Computed values

According to r²SCAN+rVV10, Co₃RhFe₂Ga₂ (space group Fmmm) has a density of states within about 0.4 eV of the Fermi energy of 0.417 states/eV per atom, a DOS spin polarization near E_F of -2.24 %, a max. atomic spin moment m_s of 3.118 μ_B and a mixing enthalpy with respect to P4/mmm Co₂FeGa and P4/mmm Rh₂FeGa of 18.20 meV per atom.

According to DFT (r2SCAN), Y6Al2C (space group Fm-3m) (on the lattice of Y6Al2O) (remark: doubtful: the average over energy may be far from the value at the Fermi level itself, and can even change the other way) has a density of states within about 0.2 eV of the Fermi energy of 0.635 states/eV per atom.

According to hybrid DFT (HSE06), Ni₂Sn₃ (space group P3̄m1) (keeping the Ni₂In₃ lattice) has a theoretical band gap of 0.00 eV.

At the SevenNet-0 (machine-learned potential) level, Mg₂Zn₂SSe₃ (space group P3m1) (-1% strain applied along the [112̄0] axis) shows a strain energy per atom of 0.415 meV per atom and a uniaxial stress σ (positive in tension) of -0.545 GPa.

According to TASK, Al5AgS8 (space group F-43m) has a theoretical minimum direct band gap of 2.760 eV.

According to DFT (r2SCAN), Hf4Pt4Zn3Hg (space group P-1) (remark: doubtful: the cell and its end members may not have kept one structure) has a mixing enthalpy with respect to Cmcm HfPtZn and Cmcm HfPtHg of -0.740 meV per atom.

At the MACE-MPA-0 (machine-learned potential) level, Cu₂ZnGeTe₄ (space group I4̄) shows a cell volume per atom of 28.4 Å³ per atom.

At the SCAN+rVV10 level, SiSn (space group Imm2) (-4.5% uniaxial strain along [001]) shows a strain energy per atom of 13.21 meV per atom and a uniaxial stress σ (positive in tension) of -3.074 GPa.

According to DFT (r2SCAN), RhCu₂Al₃ (space group P4/mmm) has a density of 6.598 g cm⁻³, an average nearest-neighbor distance of 2.564 Å, a unit-cell parameter a of 2.991 Å, a c lattice constant of 8.750 Å and a mean Cu-site bond distance (CN = 8) of 2.570 Å.

According to ωB97X, Sr₄S₃Se (space group Pm3̄m) has a theoretical band gap of 7.92 eV.

At the r²SCAN+D3(BJ)-ATM level, ZrAgGa (space group I4mm) shows a cell volume per atom of 17.9 Å³ per atom.

At the DFT (PBEsol) level, elemental silicon (space group P2₁/m) (remark: without LO-TO splitting) shows a highest Γ-point phonon frequency of 540 cm-1. In experiments on Si (diamond, Fd-3m), the highest zone-centre phonon is 520.2 cm⁻¹ (single crystal, 298 K, Raman scattering).

According to hybrid DFT (HSE06), Fe₂Pd₃Zn (space group P4/mmm) has a density of states within about 0.4 eV of the Fermi energy of 0.266 states/eV per atom, a DOS spin polarization near E_F of -35.52 % and a max. atomic spin moment m_s of 3.535 μ_B.

According to r²SCAN+SOC, Pd₄InGaAl₄ (space group C2/m) has a density of states within about 0.2 eV of the Fermi energy of 0.239 states/eV per atom.

At the DFT (PBEsol) level, Ti5Ga (space group Cmmm) (+3% uniaxial strain along [001]) shows a theoretical band gap of 0.00 eV.

According to optB86b-vdW, Rh2In2Sn (space group P-3m1) (+3% biaxial strain in the (0001) plane) has a cell volume per atom of 20.0 Å³ per atom.

At the PET-MAD-S 1.6 (machine-learned potential) level, PdPtH₆ (space group R3̄) shows a formation energy from the elements of 0.14 eV/atom.

At the SevenNet-0 (machine-learned potential) level, MoRu₇ (space group P6̄m2) shows a formation energy from the elements of 0.05 eV/atom.

At the vdW-DF3-opt1 level, Cs₂KOBr (space group P4/mmm) (keeping the Cs₂KOI lattice) shows a theoretical band gap of 0.29 eV.

According to DFT (LDA), TiIr7 (space group Fm-3m) has a cell volume per atom of 13.8 Å³ per atom.

According to DFT (PBEsol), V₄Mo (space group R3̄m) has a density of states within about 0.2 eV of the Fermi energy of 1.371 states/eV per atom.

According to PET-OMat-S (machine-learned potential), TaNbWMo (space group F4̄3m) (remark: without LO-TO splitting) has a highest Γ-point phonon frequency of 235 cm-1.

According to SOGGA, IrSb3 (space group Im-3) (-2.4% biaxial strain in the (111) plane) has a strain energy per atom of 19.07 meV per atom and a mean biaxial stress (tension positive) of -5.295 GPa.

According to MVS, PtNi₃O₆ (space group R3) (biaxially strained by +3% in the (0001) plane) has a net spin moment of 0.00 μ_B/atom.